DFT results

The (10-10) surface of intermetallic Mg3Pt in P6_3cm, #185 was studied in DFT (r2SCAN), where its work function φ equals 3.90 eV.
Within DFT (r2SCAN), the (21-32) surface of intermetallic NdPt3Ga2 in P6/mmm, #191 is found to have a work function φ of 4.13 eV.
The (11-2) surface of YTi5N4 in C2/m was studied in DFT (r2SCAN), where its work function φ equals 2.91 eV.
Within DFT (r2SCAN), the (011) surface of titanium hydride (Ti3H2) in Immm, #71 is found to have a work function φ of 3.33 eV.
Within DFT (r2SCAN), the (01-11) surface of intermetallic Ta4Nb2W3 in P-3m1, #164 is found to have a work function φ of 3.70 eV.
Within DFT (r2SCAN), the (111) surface of gadolinium aluminum oxide (Gd3AlO) in Pm-3m, #221 is found to have a work function φ of 3.53 eV.
The (301) surface of intermetallic Cu8Ga in I4/mmm, #139 was studied in r²SCAN+rVV10, where its work function φ equals 4.95 eV.
The (011) surface of Mn3FeGe2 in Ibam was studied in DFT (r2SCAN), where its work function φ equals 4.46 eV.
The (10-10) surface of iron indium germanide (Fe3InGe2) in P6/mmm, #191 was studied in DFT (r2SCAN), where its work function φ equals 4.43 eV.
The (10-14) surface of Sc4HfN4 in R-3m was studied in DFT (r2SCAN), where its work function φ equals 2.72 eV.
The (102) surface of thallium thorium nitride (TlThN) in P4/nmm, #129 was studied in DFT (r2SCAN), where its work function φ equals 3.11 eV.
Within DFT (r2SCAN), the (0001) surface of actinium hafnium nitride (AcHf2N3) in P-3m1, #164 is found to have a work function φ of 3.09 eV.
The (100) surface of Fe5Pt6Ga in Immm was studied in DFT (r2SCAN), where its work function φ equals 4.85 eV.
The (10-10) surface of intermetallic KPt5 in P6/mmm, #191 was studied in DFT (r2SCAN), where its work function φ equals 3.23 eV.
The (110) surface of intermetallic Y12Ni6Tl in Im-3, #204 was studied in DFT (r2SCAN), where its work function φ equals 3.48 eV.
Within DFT (r2SCAN), the (111) surface of Heusler CuAuZn2 in Fm-3m, #225 is found to have a work function φ of 4.44 eV.
The (001) surface of Cu3SiSe4 in I-42m was studied in DFT (r2SCAN), where its work function φ equals 5.49 eV.
Within DFT (r2SCAN), the (111) surface of Sc2Co5B4 in Fmmm (no spin) is found to have a work function φ of 3.96 eV.
Within DFT (r2SCAN), the (001) surface of zirconium platinum silicide (Zr2PtSi2) in C2/m, #12 is found to have a work function φ of 4.66 eV.
Within DFT (r2SCAN), the (10-14) surface of Th2CN in R-3m, #166 is found to have a work function φ of 1.69 eV.
Within DFT (r2SCAN), the (20-1) surface of lanthanum tantalum oxide (LaTa2O6) in C2/m, #12 is found to have a work function φ of 3.99 eV.
The (100) surface of platinum silicide (Pt6Si5) in P2_1/m, #11 was studied in RPBE, where its work function φ equals 4.47 eV.
The (103) surface of scandium bismuth sulfide (Sc3Bi2S) in Immm, #71 was studied in DFT (PBEsol), where its work function φ equals 3.88 eV.
Within DFT (r2SCAN), the (023) surface of zirconium nitride (Zr8N5) in C2/m, #12 is found to have a work function φ of 3.27 eV.
The (210) surface of intermetallic Ta4W in I4/m, #87 was studied in DFT (PBEsol), where its work function φ equals 4.55 eV.
Within DFT (r2SCAN), the (112) surface of rhenium iron germanide (Re2FeGe) in I-4m2, #119 is found to have a work function φ of 4.69 eV.
The (001) surface of Ho3Cu7Si4 in C2/m was studied in DFT (r2SCAN), where its work function φ equals 3.89 eV.
The (041) surface of intermetallic La2Cu2Sn in Cmmm, #65 was studied in DFT (r2SCAN), where its work function φ equals 2.82 eV.
Within DFT (r2SCAN), the (121) surface of intermetallic Mg8PdPt2 in Immm, #71 is found to have a work function φ of 3.55 eV.
The (112) surface of Au8Zn2Sb in C2/m was studied in DFT (r2SCAN), where its work function φ equals 4.89 eV.
Within DFT (r2SCAN), the (131) surface of Hf3Pd3Al2 in Cmcm is found to have a work function φ of 4.36 eV.
The (11-22) surface of intermetallic LaNi2Rh3 in P6/mmm, #191 (non-spin-polarized) was studied in DFT (r2SCAN), where its work function φ equals 4.01 eV.